First-principles data

InCmSe<sub>2</sub> (R-3m) | r2SCAN+rVV10 shifted to the HSE06 gap | ordinary refractive index at 589 nm 3.50 | index of refraction for c-polarized light (589 nm) 3.64
Li<sub>2</sub>Hf(OH)<sub>6</sub> (R-3) | r2SCAN+rVV10 shifted to the HSE06 gap | ordinary refractive index at 589 nm 1.68 | index of refraction for c-polarized light (589 nm) 1.70
K<sub>2</sub>Cu<sub>2</sub>PuSe<sub>4</sub> (C2/m) | r2SCAN+rVV10 shifted to the HSE06 gap | index of refraction at 10° to the a-axis for a wavelength of 589 nm 1.99 | principal refractive index at 589 nm (axis inclined 14° to c) 2.53 | 589 nm refractive index along an indicatrix axis inclined at 11° to b 2.62
RaAl(BO<sub>3</sub>)F<sub>2</sub> (P-62c) | r2SCAN shifted to the HSE06 gap | ordinary refractive index at 589 nm 1.65 | index of refraction for c-polarized light (589 nm) 1.61
Na8Sb2Po (Immm) | r2SCAN shifted to the HSE06 gap with spin–orbit coupling | refractive index along the a axis at 589 nm 3.19 | n<sub>b</sub>(589 nm) 3.28 | index of refraction for c-polarized light (589 nm) 3.19
PmCl3 (P63/mmc) | r2SCAN+rVV10 shifted to the HSE06 gap | ordinary refractive index at 589 nm 1.71 | index of refraction for c-polarized light (589 nm) 1.86
Na2TlAgCl6 (R3, #146) | r2SCAN+rVV10 shifted to the HSE06 gap | ordinary refractive index at 589 nm 2.21 | index of refraction for c-polarized light (589 nm) 2.30
Sr<sub>3</sub>ZnAl<sub>4</sub>O<sub>10</sub> (Pca2<sub>1</sub>) | r2SCAN shifted to the HSE06 gap | refractive index along the a axis at 589 nm 1.70 | n<sub>b</sub>(589 nm) 1.69 | index of refraction for c-polarized light (589 nm) 1.68
C<sub>15</sub>H<sub>12</sub>ClN<sub>3</sub>O<sub>4</sub> (Cc) | r2SCAN+rVV10 shifted to the HSE06 gap | index of refraction at 31° to the a-axis for a wavelength of 589 nm 1.57 | principal refractive index at 589 nm (axis inclined 24° to c) 2.12 | n<sub>b</sub>(589 nm) 2.31
NaTl3Be2F8 (P-3m1) | r2SCAN shifted to the HSE06 gap | ordinary refractive index at 589 nm 1.74 | index of refraction for c-polarized light (589 nm) 1.73
Ba<sub>3</sub>BiP (P2<sub>1</sub>/c) | r2SCAN+rVV10 shifted to the HSE06 gap | principal refractive index at 589 nm (axis inclined 41° to c) 3.16 | index of refraction at 30° to the a-axis for a wavelength of 589 nm 3.50 | n<sub>b</sub>(589 nm) 3.67
CsAgSnF6 (P312) | r2SCAN shifted to the HSE06 gap | ordinary refractive index at 589 nm 1.43 | index of refraction for c-polarized light (589 nm) 1.42
BaFe(AsO<sub>4</sub>)<sub>2</sub> (C2/m) | r2SCAN+U shifted to the HSE06 gap | 589 nm refractive index along an indicatrix axis inclined at 3° to b 2.32 | index of refraction at 38° to the a-axis for a wavelength of 589 nm 2.57 | principal refractive index at 589 nm (axis inclined 45° to c) 2.72
RbGaP<sub>4</sub>O<sub>12</sub> (C2/m) | r2SCAN shifted to the HSE06 gap | index of refraction at 38° to the a-axis for a wavelength of 589 nm 1.53 | n<sub>b</sub>(589 nm) 1.54 | principal refractive index at 589 nm (axis inclined 26° to c) 1.55
Rb<sub>2</sub>Au<sub>2</sub>SeS (Amm2) | r2SCAN+rVV10 shifted to the HSE06 gap | refractive index along the a axis at 589 nm 2.50 | n<sub>b</sub>(589 nm) 2.04 | index of refraction for c-polarized light (589 nm) 2.36
CsRb<sub>2</sub>InI<sub>4</sub> (P2/m) | r2SCAN+rVV10 shifted to the HSE06 gap | RI at 589 nm (close to the ab-plane normal) 1.94 | n<sub>b</sub>(589 nm) 1.95 | index of refraction at 8° to the a-axis for a wavelength of 589 nm 1.95
SrLaPSe (R3m) | r2SCAN+rVV10 shifted to the HSE06 gap | ordinary refractive index at 589 nm 3.37 | index of refraction for c-polarized light (589 nm) 3.38
Cs<sub>3</sub>DyY<sub>2</sub>Se<sub>6</sub> (C2/m) | r2SCAN+rVV10 shifted to the HSE06 gap | index of refraction at 589 nm for light polarized perpendicular to the ab-plane 2.35 | refractive index along the a axis at 589 nm 2.44 | n<sub>b</sub>(589 nm) 2.44
ordered Rb0.5K0.5InI2 (P2/m) | r2SCAN+rVV10 shifted to the HSE06 gap | refractive index at 589 nm normal to the bc plane 2.18 | n<sub>b</sub>(589 nm) 2.19 | index of refraction for c-polarized light (589 nm) 2.19
Ba<sub>5</sub>P<sub>3</sub>H (P6<sub>3</sub>/mcm) | r2SCAN+rVV10 shifted to the HSE06 gap | ordinary refractive index at 589 nm 3.73 | index of refraction for c-polarized light (589 nm) 3.12
C20H24N2O6 (P-1) | r2SCAN+rVV10 shifted to the HSE06 gap | index of refraction at 26° to the a-axis for a wavelength of 589 nm 1.52 | principal refractive index at 589 nm (axis inclined 60° to c) 1.84 | 589 nm refractive index along an indicatrix axis inclined at 37° to b 2.15
LaC2AtO6 (C2/c) | r2SCAN shifted to the HSE06 gap | n<sub>b</sub>(589 nm) 1.80 | index of refraction at 16° to the a-axis for a wavelength of 589 nm 1.81 | principal refractive index at 589 nm (axis inclined 49° to c) 2.09
Ni(NO3)2·2H2O (P21/c) | r2SCAN+U+rVV10 shifted to the HSE06 gap | n<sub>b</sub>(589 nm) 1.57 | index of refraction for c-polarized light (589 nm) 1.70 | refractive index along the a axis at 589 nm 1.80
Rb2Ag2US4 (C2/m, #12) | r2SCAN+rVV10 shifted to the HSE06 gap | RI at 589 nm (close to the ab-plane normal) 2.21 | index of refraction at 7° to the a-axis for a wavelength of 589 nm 2.43 | n<sub>b</sub>(589 nm) 2.46